Simulation summary

## uncovered (110) surface of SnO₂ with the rutile structure, ordered monolayer of the carboxylic acid C13H26O2 (R-COOH → RCOO* + H*, R = dodecyl, H* on a surface anion)
rev-vdW-DF2 results
remark: not checked against measurements; sensitive to the slab's thickness; a small difference, which magnifies errors; at one density or more, not every molecule is bonded to the surface; at one density or more, protons moved, so the layer isn't quite the equation's product
incremental reaction energy per added molecule (3.11 → 4.66 nm⁻², negative if exothermic): -1.8 eV

## clean rhodium (111) surface, ordered monolayer of the thiol C12H23F3S (R-SH → RS* + ½ H2, R = 12,12,12-trifluorododecyl)
BEEF-vdW on rev-vdW-DF2 geometries results
remark: not checked against measurements; a small difference, which magnifies errors
incremental reaction energy per added molecule (3.22 → 4.02 nm⁻², negative if exothermic): -2.7 eV
incremental reaction energy per added molecule (4.02 → 4.60 nm⁻², negative if exothermic): -1.4 eV